CaCrNiAs₂ [I4̄m2, No. 119], W-for-Cr substitution (W_Cr), sublattice concentration 1/5 by PBEsol => density of states within about 0.4 eV of the Fermi energy 0.599 states/eV per atom, spin polarisation near the Fermi level 10.32 %, cell spin magnetic moment 8.282 μ_B, largest on-site spin moment 1.990 μ_B
Nb₅Mo₄Al(101) surface [P4/mmm, No. 123], 9.5-Å-thick slab by PBEsol => vacuum work function 3.87 eV
double perovskite Ba₂FeWO₆ [Fm3̄m, No. 225], Au-for-Fe substitution (Au_Fe), sublattice concentration 1/4 by r²SCAN (remark: doubtful: the run may have ended in a false, metastable or unconverged electronic or spin state) => density of states within about 0.4 eV of the Fermi energy 0.217 states/eV per atom, spin polarisation near the Fermi level -77.06 %
Bi₃Te₂Se [P3̄m1, No. 164] by BEEF-vdW => theoretical energy gap between occupied and unoccupied states 0.000 eV
BaUO4 [Pbcm], neutral O vacancy (site 2 of 3), 24-atom cell by PBEsol => largest host-atom relaxation distance 0.221 Å
Hf₃Ti₂TaN₆(010) surface [C2/m, No. 12], 4.7-Å-thick slab by HSE06 => density of states within about 0.2 eV of the Fermi energy 0.501 states/eV per atom
In₈Se, thin (100)-oriented layer, ~11 Å thick, outermost In replaced by Fe by PBEsol => theoretical E_gap 0.00 eV
CdZn₃S₃Te [Cm, No. 8], neutral Zn vacancy (V_Zn) (site 1 of 3), supercell size: 32 atoms by r²SCAN => average outward movement of the atoms coordinating the defect site 0.052 Å, largest host-atom relaxation distance 0.221 Å
RuN₂ [Pnnm, No. 58], B-for-N substitution (B_N), sublattice concentration 1/16 by PBEsol => density of states within about 0.4 eV of the Fermi energy 0.427 states/eV per atom
TiSi2C3 [Imm2], Ga substituting for Si, 1 in 10 by HSE06 (remark: doubtful: it includes the strain energy of another functional's geometry) => substitution energy 2.90 eV
Fe₂Si [P3̄m1, No. 164] by PBEsol => length of lattice vector a 3.883 Å, lattice constant c 4.776 Å, theoretical density 7.443 g cm⁻³, mean distance to the closest neighbouring atom 2.358 Å, shortest interatomic contact 2.344 Å; vs experiment: a = 4.052 Å (hexagonal); Fe2Si (phase not stated): density 7 g/cm³
Sr₂NH [R3̄m, No. 166], neutral Sr vacancy (V_Sr), supercell size: 28 atoms by AK13 => cell spin magnetic moment 2 μ_B, largest on-site spin moment 0.460 μ_B
MgLa₂Zn₃In₄ [P4̄m2, No. 115] by HISS => density of states within about 0.4 eV of the Fermi energy 0.271 states/eV per atom
Hf₂Ni(100) surface [I4/mcm, No. 140], 9.5-Å-thick slab by HSE06 (remark: doubtful: it includes the strain energy of another functional's geometry) => surface energy γ 2.21 J m-2
o-SiP₂ [Pnma, No. 62], 2D form, layer count 3 by r²SCAN+D3(BJ) => mean distance to the closest neighbouring atom 2.244 Å, height difference Δz between the highest and lowest atoms 19.70 Å, mean layer spacing 7.065 Å
Ti₂CrRh(110) surface [P4/mmm, No. 123], 4.2-Å-thick slab by PBEsol => density of states within about 0.2 eV of the Fermi energy 1.499 states/eV per atom
SrMg₅In₆(010) surface [Cmmm, No. 65], 7.1-Å-thick slab by HSE06 => theoretical E_gap 0.00 eV
MnFe3Ni3 [R3m] by PBEsol (remark: doubtful) => enthalpy of formation 0.02 eV/atom
ScAl2Si [I-4m2] by r²SCAN => V/N 16.4 Å³ per atom
alpha-FeSi₂(001) surface, 20.4-Å-thick slab by PBEsol => density of states within about 0.2 eV of the Fermi energy 0.450 states/eV per atom
VGeSb [P4/nmm], (100) surface, 3.6 Å film by HSE06 => net spin moment 0.67 μB/atom
Sr₂SiO₄ [Fddd, No. 70] by r²SCAN => length of lattice vector a 6.413 Å, lattice parameter b 10.21 Å, lattice constant c 12.98 Å, theoretical density 4.181 g cm⁻³, mean distance to the closest neighbouring atom 1.885 Å, mean nearest-neighbour (NN) distance of silicon for a coordination number of 4 1.646 Å; vs experiment: Sr2SiO4 (orthorhombic, Pnma): density 4.5 g/cm³ (298 K)
SnPtO₄ [I4₁md, No. 109] by HSE06 => V/N 11.4 Å³ per atom
Ni₈SnAs₂(001) surface [P1̄, No. 2], 6.0-Å-thick slab by HSE12s => vacuum work function 4.89 eV
Cu6BiO8 [Fm-3m], neutral Cu vacancy, 30-atom cell by r²SCAN => average outward movement of the atoms coordinating the defect site 0.248 Å, largest host-atom relaxation distance 0.252 Å
LaSn2O6 [I-42m] by r²SCAN => theoretical density 6.064 g cm⁻³, mean distance to the closest neighbouring atom 2.088 Å, length of lattice vector a 5.613 Å, lattice constant c 8.211 Å, mean nearest-neighbour (NN) distance of tin for a coordination number of 6 2.045 Å
AuIn₈ [I4/mmm, No. 139] by r²SCAN => length of lattice vector a 9.913 Å, lattice constant c 4.536 Å, theoretical density 8.312 g cm⁻³, mean distance to the closest neighbouring atom 3.178 Å, shortest interatomic contact 3.141 Å
Cd₂ZnSe₃(112̄0) surface [P3m1, No. 156], 6.3-Å-thick slab by HISS => electron affinity 3.68 eV
BaMoO3 [P63/mmc], Bi substituting for Mo, 1 in 8 by r²SCAN+SOC (remark: doubtful: it includes the strain energy of another functional's geometry) => substitution energy 3.67 eV
Ta₅Mo₄Co [P4/mmm, No. 123] by PBEsol => enthalpy of formation -0.17 eV/atom
SrAu₂SiSe₄ [I222, No. 23] by PET-OMat-S (machine-learned potential) => enthalpy of formation -0.70 eV/atom
CuInCrS₄ [Imma, No. 74], Ag-for-Cu substitution (Ag_Cu), sublattice concentration 1/4 by r²SCAN+rVV10 => density of states within about 0.4 eV of the Fermi energy 0.503 states/eV per atom, spin polarisation near the Fermi level 46.50 %, cell spin magnetic moment 8.344 μ_B, largest on-site spin moment 2.796 μ_B